DFT results

Calculations on positive charge carriers (holes) in SrS₃ (strontium sulfide) in Aea2, orthorhombic with r2SCAN + SOC yield a maximum S²σ/τ at room temperature of 3.5 ×10¹⁰ W/(m K² s), a maximum S²σ/τ at 600 K of 9.5 ×10¹⁰ W/(m K² s) and a maximum S²σ/τ at 900 K of 17 ×10¹⁰ W/(m K² s). With r2SCAN + SOC, we obtain for positive charge carriers (holes) in Hf₃N₄ (hafnium nitride) in C2/m, monoclinic (remark: The undoped crystal's own electrons and holes change the coefficient by 10 μV/K or more up to 10¹⁸ per cm³ at 900 K, and the second set's often at heavier doping and lower temperature too. Those values hang on the gap, and on giving electrons and holes the same relaxation time. r2SCAN usually makes a gap too narrow. HSE06 gives these bands a gap of 1.88 eV) a maximum S²σ/τ at room temperature of 16 ×10¹⁰ W/(m K² s), a maximum S²σ/τ at 600 K of 42 ×10¹⁰ W/(m K² s) and a maximum S²σ/τ at 900 K of 71 ×10¹⁰ W/(m K² s).